DFT results

r2SCAN gives NbRh (space group P4/mmm, no. 123) (+1.2% shear strain between [100] and [001]) a computed electronic band gap of 0.00 eV. In experiments on unstrained NbRh (L1_0, P4/mmm), the band gap is 0 eV (a metal, no gap). LDA predicts that Au5Mn (space group P-62m, no. 189) has a computed electronic band gap of 0.00 eV. r2SCAN+D3(BJ) predicts that Li2BiSbTe4 (space group P2/m) has a computed electronic band gap of 1.11 eV. r2SCAN predicts that Hf2Ni2Sn (space group Cmmm, no. 65) has a computed electronic band gap of 0.00 eV. TASK predicts that CaI4Sr (space group P2/m, no. 10) (+1% biaxial strain in the (100) plane) has a computed electronic band gap of 5.36 eV. HSE06 gives Al2CuRhTi2 (space group P-6m2, no. 187) a computed electronic band gap of 0.00 eV. HSE06 predicts that Cs2Li2O4Sn (space group C2/m, no. 12) has a computed electronic band gap of 4.26 eV. HSE06 gives HfLaNbO6 (space group P-31c, no. 163) (+1% biaxial strain in the (0001) plane) a computed electronic band gap of 5.33 eV. DSH gives Cs2K2OIBr (space group I4mm) a computed electronic band gap of 4.56 eV. HSE06 predicts that La2MgO4 (space group Imma, no. 74) has a computed electronic band gap of 4.50 eV. CAM-B3LYP gives TlAlCl2F4 (space group C2/m) (on the lattice of TlGaCl2F4) a computed electronic band gap of 5.97 eV. HSE06 gives Ba3O9W2 (space group R-3m, no. 166) a computed electronic band gap of 4.14 eV. HSE06 gives AlB2GaP4 (space group Amm2, no. 38) (-2% biaxial strain in the (001) plane) a computed electronic band gap of 1.09 eV. HISS predicts that Al3Co (space group P4/mmm, no. 123) (on the lattice of TiAl3) has a computed electronic band gap of 0.00 eV. HSE06 gives AlIr4Ti5 (space group P4/mmm, no. 123) a computed electronic band gap of 0.00 eV. HSE06 gives CsKSe (space group R-3m, no. 166) a computed electronic band gap of 2.77 eV.